First-principles data

r2SCAN+rVV10 gives the reaction B2H6(g) → BH3* + BH3(g) (dissociative adsorption) at the two atoms of one dimer (bare Ge and bare Ge) on otherwise H-terminated Si(001)-(2×1) with a top layer of Ge (surface cell area 2.36 nm²) (remark: the saddle covers only part of the step) a ΔZPE‡ (transition state minus adsorbed state) of -0.08 eV and a ZPE contribution to the saddle-point energy relative to the separated reactants of -0.05 eV.
r2SCAN+rVV10 predicts that the etch step (*O)SiF3 + MeOH(g) → *OH + SiF3(OCH3)(g) (MeOH breaking the last Si-O back bond; once the site has reacted with 1 HF) on α-quartz SiO2(0001) with 9.7 geminal silanols per nm² (1.44 nm² cell) has a ΔZPE‡ (relative to the adsorbed state) of -0.14 eV, a vibrational zero-point correction to the saddle-point energy relative to the infinitely separated reactants of -0.04 eV, a ZPE correction to the reactant adsorption energy of 0.1 eV and a zero-point energy correction to the reaction energy from separated reactants to separated products of 0.01 eV.
r2SCAN+rVV10 gives the reaction Si3H8(g) + H* → Si2H5* + SiH4(g) (exchange with a surface group; the molecule's Si atom gives one of its own H atoms to the leaving group, and takes the surface's) at a surface Si atom at a step's edge on hydrogen-covered silicon (001)-2×1 surface containing nonrebonded SB steps (surface cell area 4.73 nm²) a ΔZPE‡ (transition state minus adsorbed state) of -0.03 eV, a ZPE contribution to the saddle-point energy relative to the separated reactants of 0.00 eV, a zero-point energy correction to the adsorption energy before reaction of 0.02 eV and a zero-point energy correction to the reaction energy from the separated reactants to the separated products of 0.00 eV.
r2SCAN+rVV10 gives the reaction GeH4(g) → GeH3* + H* (dissociative adsorption) at the two atoms of one dimer (bare Ge and bare Ge) on otherwise H-terminated Ge(001)-(2×1) (surface cell area 2.56 nm²) a ΔZPE‡ (transition state minus adsorbed state) of -0.05 eV, a ZPE contribution to the saddle-point energy relative to the separated reactants of -0.03 eV, a zero-point energy correction to the adsorption energy before reaction of 0.02 eV and a zero-point energy correction to the reaction energy from the separated reactants to the product of 0.03 eV.
r2SCAN+rVV10 gives the reaction SiH2Cl2(g) → SiHCl2* + H* (dissociative adsorption; SiHCl2 goes to the P atom and H to the Si atom) at the two atoms of one dimer (bare Si and bare P) on clean Si(001)-2x1 (surface cell area 2.36 nm²) a ΔZPE‡ (transition state minus adsorbed state) of -0.02 eV, a ZPE contribution to the saddle-point energy relative to the separated reactants of -0.01 eV, a zero-point energy correction to the adsorption energy before reaction of 0.01 eV and a zero-point energy correction to the reaction energy from the separated reactants to the product of 0.03 eV.
r2SCAN+rVV10 predicts that the reaction O-H* + Ta(NMe2)5 → O-Ta(NMe2)4* + HNMe2 (first ligand exchange) on hydroxylated m-HfO2(-111) with 2.3 terminal and 2.3 bridging OH groups per nm² (surface cell area 1.31 nm²) has a ΔZPE‡ (transition state minus adsorbed state) of -0.06 eV, a ZPE contribution to the saddle-point energy relative to the separated reactants of -0.07 eV, a zero-point energy correction to the adsorption energy before reaction of -0.01 eV and a zero-point energy correction to the reaction energy from the separated reactants to the separated products of 0.04 eV.